First-principles data

* single hydrogen atom adsorbed on a suspended MoSi2N4 monolayer: dielectric-dependent range-separated hybrid r2SCAN (remark: such values missed their lab check) E(1−/1+) - E_VBM 1.58 eV, E_CBM - E(1−/1+) 1.27 eV, (+1/-1) charge transition level relative to the vacuum level -4.44 eV
* amorphous multicomponent oxide with In, Ga and Zn cations in a mole ratio of 1:2:1, Zn atom (neighbours O at 1.92, 1.96, 1.97 and 2.10 Å; nearest metal Ga at 2.89 Å; 4.57 Å from the defect) at an O vacancy (charge +1; the missing O was bonded to 1 In and 2 Ga; nearest metals Ga at 1.7 Å, In at 2.7 Å, Ga at 2.9 Å, Ga at 3.0 Å and Zn at 3.1 Å): r²SCAN (remark: a learned potential made the glass; this form is never the stable one in HSE06) N_s↑ − N_s↓ in the atom's PAW sphere 0.002 electrons, p spin population ρ_p inside the atom's PAW sphere 0.002 electrons, n_d↑ − n_d↓ in the atom's PAW sphere 0.002 electrons
* XeF2 adsorbed on bare rutile SnO2(110), coverage 0.78 per nm², intact: RPBE-D3//r2SCAN+rVV10 (remark: not checked against measurements; depends on the slab's thickness; at best metastable, as a reacted form is lower in r2SCAN+rVV10) E_ad (negative values indicate attraction to the surface) -0.82 eV
* clean (110) face of AlAs, reaction Sb (adatom) + As (top layer) → Sb (top layer) + As (adatom) (an adatom's exchange into the top layer), 1.36 nm² supercell: RPBE//r2SCAN+rVV10 (remark: not checked against measurements) reaction energy (negative = exothermic) 0.54 eV
* O-deficient site (V_O) with added H close to the a-HfO2/a-InGaZn4O7 interface, depth in a-HfO2 = 5.4 Å, relative to interface 1: HSE (remark: one site in one model; the defect moves or rebonds away from this site; a lower structure may be missing; the passivant doesn't stay bonded at the defect; not checked against measurements) energy to release H to an interstitial site 4.7 Å into amorphous HfO2, Fermi level at the VBM of amorphous InGaZn4O7 -0.25 eV, binding energy of H relative to interstitial H at 4.7 Å into the amorphous HfO2, positive for bound, E_F at the a-InGaZn4O7 midgap -0.25 eV, H dissociation energy to interstitial H 4.7 Å into a-HfO2, E_F at the CBM of a-InGaZn4O7 -0.25 eV
* amorphous multicomponent oxide with In, Ga and Zn cations in a mole ratio of 3:2:1, Zn atom (bonded to 4 O; 3.06 Å from the defect) at an O vacancy holding two H (charge 0; as two H on metals; the missing O was bonded to 2 In, 1 Ga and 1 Zn; nearest metals Zn at 1.9 Å, Ga at 2.1 Å, In at 2.5 Å, In at 3.1 Å and In at 3.6 Å): HSE06 on r2SCAN geometries (remark: such values missed their lab check; a learned potential made the glass) C_Q (e²qQ/h) of ⁶⁷Zn 34.3 MHz
* gas-phase dissociative ionization e⁻ + HfCp2 → HfCp⁺ + Cp + 2 e⁻: B2GP-PLYP-D3(BJ)//ωB97X-D3(BJ) (remark: not checked against measurements; a ground state's spin is unsure) thermochemical reaction threshold ΔE(0 K) 10.71 eV
* amorphous multicomponent oxide with In, Ga and Zn cations in a mole ratio of 2:1:1, O atom (bonded to 2 In and 2 Zn; 2.76 Å from the defect) at interstitial H (charge -1; as a hydroxyl; nearest metals In at 2.6 Å, Zn at 2.6 Å, In at 2.6 Å, In at 2.6 Å and Zn at 2.7 Å): HSE06 on r2SCAN geometries (remark: such values missed their lab check; a learned potential made the glass; it may ionize in a larger cell; metals trap two of the electrons, and in HSE06 such forms are almost never as stable as charge +1; the sign means little, as η is near 1) ¹⁷O NMR quadrupolar coupling parameter C_Q -2.04 MHz
* gaseous GaH(NMe2)2, name: bis(dimethylamido)hydridogallium: ωB97X-D3(BJ) Ga–H distance (center to ligand) 1.559 Å, Ga–N distance (center to ligand) 1.824 Å, hydrogen–gallium–nitrogen angle 119 °, angle N-Ga-N 122 °
* the aqueous cleavage of the Si-F bond of SiH3-F by water, 3 further explicit waters, in pure water, associative path: PBE0-D3(BJ)/SMD//B3LYP-D4 (remark: this method missed its lab check) ΔG of the reactant complex vs. separated reactants (25 °C) 19.7 kJ/mol, Gibbs free energy at 25 °C of adduct intermediate Int1 referenced to the infinitely separated reactants 17.2 kJ/mol, ΔG of the second intermediate vs. separated reactants (adduct, 25 °C) 55.8 kJ/mol, G(product complex) − G(separated reactants) at 25 °C 18.3 kJ/mol
* GaN(0001) with 0.75 ML OH and 0.25 ML H2O on the top-layer Ga atoms, band of the O-H stretch of hydrogen-bonded OH2 bonded to Ga (the 5th highest in wavenumber of 5 such; one mode per cell), 1.0 nm² surface cell: rev-vdW-DF2 (remark: not checked against measurements; the slab has an unscreened polarization field) out-of-plane IR intensity per cell 1.3 km/mol
* bare Ru(0001), reaction Hf(NMe2)4 → Hf(NMe2)3* + NMe2* (Hf(NMe2)4 = tetrakis(dimethylamido)hafnium) at a full inhibitor layer of 1,2,4-triazole (bound by triazole → C2H3N3*; 3.8 per nm²), 1.57 nm² cell: rev-vdW-DF2//r2SCAN+rVV10 (remark: not checked against measurements; an unconfirmed saddle; the inhibitors move aside, over an unknown barrier) saddle-point energy relative to the isolated reactants 0.69 eV, activation barrier from the adsorbed state 1.45 eV, change in transition-state energy due to the inhibitor (inhibited − uninhibited, most favorable site on each) 3.25 eV
* Ni5P4 in P6_3mc: RPBE//rev-vdW-DF2 (remark: not checked against measurements) formation energy (from solid Ni and black phosphorus) -0.47 eV per atom
* lone Cu adatom on the Sn-alloyed Ta(110) surface, with Sn in 25% of top-layer sites: RPBE (remark: the same calculation in r2SCAN+rVV10 missed its lab check on metal adatoms; the added element's arrangement is assumed) adsorption energy referenced to the isolated gas-phase atom (negative if bound) -2.930 eV
* isolated chromium atom on a free-standing hexagonal BN monolayer with a divacancy: RPBE on r2SCAN+rVV10 geometries (remark: the same calculation in r2SCAN+rVV10 missed its lab check) binding energy at the most stable site, relative to the free atom (positive = bound) 5.95 eV, saddle-point energy for passing through, measured from the free-atom limit -5.75 eV, most favorable site energy, adatom on the perfect sheet as reference -6.08 eV, energy at the top of the pass-through path measured from the adatom state on the pristine monolayer -5.89 eV
* amorphous multicomponent oxide with In, Ga and Zn cations in a mole ratio of 1:3:2, O atom (bonded to 1 Ga and 3 Zn; 3.17 Å from the defect) at interstitial H (charge -1; as a hydroxyl; nearest metals Ga at 2.3 Å, Zn at 2.5 Å, Ga at 2.8 Å, Zn at 2.8 Å and Ga at 2.9 Å): r²SCAN (remark: such values missed their lab check; a learned potential made the glass; metals trap two of the electrons, and in HSE06 such forms are almost never as stable as charge +1) ¹⁷O NMR quadrupolar coupling parameter C_Q 2.32 MHz, EFG tensor asymmetry 0.60
* PtSn4 in Ccce, r²SCAN meta-GGA geometry, axes labelled b, a, c from longest to shortest: r²SCAN ⟨v_F⟩ 7.30 ×10⁵ m/s
* amorphous In-Ga oxide (In:Ga = 1:5), O atom (bonded to 1 In and 2 Ga; 3.23 Å from the defect) at an O vacancy holding one H (charge -1; as H on metal; the missing O was bonded to 1 In and 2 Ga; nearest metals Ga at 1.9 Å, In at 2.0 Å, Ga at 2.4 Å, Ga at 3.4 Å and Ga at 3.6 Å): LAK on r2SCAN geometries (remark: such values missed their lab check; a learned potential made the glass; metals trap two of the electrons, and in HSE06 such forms are almost never as stable as charge +1) ¹⁷O NMR quadrupolar coupling parameter C_Q 4.39 MHz
* gaseous Cr(CO)5(PEt3): PBE0-D3(BJ) smallest Cr-C interatomic distance, central atom to ligand 1.850 Å, r_max(Cr–C), central atom to ligand 1.873 Å, Cr-P bond distance, center to ligand 2.353 Å, partial charge on the central Cr from IAO population analysis 0.26 e, Bader charge of the central Cr atom 1.09 e
* free pair of neutral sodium and krypton atoms, lowest state found, referenced to the free atoms: scalar-relativistic r2SCAN (remark: not checked against measurements) interatomic potential at 1.1 Å 53.65 eV, interatomic potential at 1.2 Å 38.66 eV, interatomic potential at 1.3 Å 27.96 eV, interatomic potential at 1.4 Å 20.08 eV, interatomic potential at 1.5 Å 14.29 eV, interatomic potential at 1.6 Å 10.08 eV
* CH2CHCHC* dissociation to CHCHCHC* + H* over Si-terminated TiSi(210) (lattice constants b < c < a): rev-vdW-DF2 (remark: this method missed its lab check) activation energy (E_a) relative to the adsorbed reactant state 0.71 eV
* Pt2B in P6_3/mmc, after r2SCAN structural relaxation: LAK (remark: the lattice has imaginary phonons at 295 K in one or more functionals) ⟨v_F⟩ 6.40 ×10⁵ m/s
* gas-phase reaction SiH3(hmds) → SiH3 + hmds, hmds: bis(trimethylsilyl)amido: a collision-limit estimate on PBE0-D3(BJ) (remark: not checked against measurements) upper limit of log10 k∞ (k∞ in s⁻¹) at 200 °C -27.8, upper limit of log10 k∞ (k∞ in s⁻¹) at 300 °C -19.5, upper limit of log10 k∞ (k∞ in s⁻¹) at 400 °C -13.7
* short-circuited Pt(001)/PbTiO3(001)/Pt(001) capacitor with a tetragonal P4mm film, film: 17 cation layers, termination: TiO2, biaxial strain: -3%, electrodes: Pt (fcc) strained to the film, model: abrupt single-domain: RPBE on r2SCAN+rVV10 geometries (remark: the same calculation in r2SCAN+rVV10 missed its lab check; includes any change in the interface's bonding) electron barrier change ΔΦ_n upon polarization switching (away from the electrode minus toward it) -0.21 eV
* W in Im-3m, Mg_W at the unstable stacking fault along the 1/2[1-11] slip path on (110): r²SCAN Bader charge on Mg at the site closest to the fault plane 1.57 e, d_min(Mg–X) at the site nearest the fault plane, X = any neighboring atom 2.767 Å, net atomic charge of Mg from Bader analysis, far from the fault 1.59 e, d_NN(Mg) far from the fault 2.783 Å, relaxation volume far from the fault 0.4 Å3
* gas-phase protolysis Mo(CH2CHCH2)Cp(CO)2 + HCOOH → Mo(HCOO)Cp(CO)2 + CH3CHCH2: ωB97X-D3(BJ) 298 K reaction entropy at 1 bar 16.3 J/(mol K), change in zero-point energy on reaction -4.8 kJ/mol
* acetylacetone (enol) adsorbed on aminated monoclinic HfO2(001), with 3.8 bridging NH2 and 3.8 bridging OH per nm², coverage 0.95 per nm², intact: r2SCAN+rVV10 (remark: the surface is metastable, as it has a lower form; at best metastable, as a reacted form is lower in r2SCAN+rVV10) d_min(O_ads-Hf_surf) 2.47 Å, d_min(H···N) for O-H···N hydrogen bonds donated by the adsorbate 2.26 Å, maximum adsorption-induced O–H bond length change -0.041 Å
* gas-phase reaction SiH4 + NH3 → SiH3(NH2) + H2: ωB97M-V//PBE0-D3(BJ) ΔH_298K for the reaction -30.1 kJ/mol, ΔG_r at 298 K and 1 bar -29 kJ/mol, ΔG_r at 500 K and 1 bar -30 kJ/mol, ΔG_r at 700 K and 1 bar -32 kJ/mol
* Mg-Zr co-doped wurtzite GaN with 16.7% Mg and 16.7% Zr on the cation sites, (0001) film, 0% biaxial strain, one Ga32Mg8Zr8N48 SQS: r2SCAN+rVV10 (remark: this method missed its lab check) electronic dielectric constant in the basal plane 5.75, ion-clamped dielectric constant parallel to c 5.91
* amorphous multicomponent oxide with In, Ga and Zn cations in a mole ratio of 4:2:3, O atom (bonded to 1 In and 2 Ga; 3.23 Å from the defect) at an O vacancy holding two H (charge 0; as two H on metals; the missing O was bonded to 4 In; nearest metals In at 2.1 Å, In at 2.2 Å, In at 2.6 Å, In at 2.6 Å and In at 3.3 Å): r²SCAN (remark: such values missed their lab check; a learned potential made the glass) ¹⁷O NMR quadrupolar coupling parameter C_Q 4.71 MHz, EFG tensor asymmetry 0.27
* GaAs(110) with coadsorbed OH and H, one on each first-layer Ga and As atom, respectively, Cl atom (in Cl3Hf; bonded to Hf; Cl-Hf 2.43 Å; one of 2 alike) of the adsorbed product of the step O-H* + HfCl4 → O-HfCl3* + HCl, θ = 0.74 nm⁻²: HSE06 ΔSCF on r2SCAN+rVV10 geometries (remark: not checked against measurements; the surface is metastable, as it has a lower form; the product may have lower forms) ΔE_B(Cl 2p3/2) relative to Hf-bonded Cl in HfCl4 gas -2.86 eV
* clean C54-TiSi2(001) slab, surface Ti atom (bonded to 6 Si, and to 2 O of the adsorbate; 0.1 Å above the adsorbate-free surface's top heavy atom) beside intact adsorbed RuO4, θ = 0.64 nm⁻²: r2SCAN+rVV10 (remark: the thin slab distorts; the surface is metastable, as it has a lower form; partly dissociated, with a bond stretched by over 18%; at best metastable, as a reacted form is lower; a bond of the surface opens) length of the shortest titanium–silicon bond 2.53 Å, longest Ti–Si bond 3.06 Å, shortest Ti–O bond length to the adsorbate 2.03 Å, longest Ti–O(ads) bond length 2.16 Å